PBEsol on r2SCAN geometries gives carbon interstitial at the I_2 intrinsic stacking fault on the (0001) plane in Ru (P63/mmc) (remark: not checked against measurements) a defect–fault interaction energy at the energetically preferred fault site, negative if attractive of -1.660 eV.